{"compound": "KV4O10(021) surface", "space_group": "Cmcm, no. 63", "system": "outermost layer KO2, subsurface V", "method": "r²SCAN", "WF [eV]": 5.49}
{"compound": "U2RhIn8", "space_group": "P4/mmm", "system": "(001) surface, ending in 2 In over UIn", "method": "r²SCAN", "WF [eV]": 4.23}
{"compound": "TiNiSi-type LaPtSn(100) surface", "space_group": "Pnma, no. 62", "system": "outermost layer La, subsurface Sn", "method": "r²SCAN", "WF [eV]": 2.41}
{"compound": "shandite-type Ni3Sn2S2(10-11) surface", "system": "outermost layer a half-occupied layer of NiSn, subsurface S", "method": "r²SCAN", "WF [eV]": 4.69}